First-principles data

Task: estimate the PBEsol result for MgZrCu4 [No. 216].
Answer: lowest optical phonon at the zone centre (negative if imaginary) 114.9 cm⁻¹, electron-phonon coupling constant λ 0.174 and electrons' mean free path at 300 K 10.35 nm

Task: estimate the HSE06 result for Sr3GeN3 [No. 148] (cell parameters taken from Ca3GeN3).
Answer: calculated smallest direct gap 1.360 eV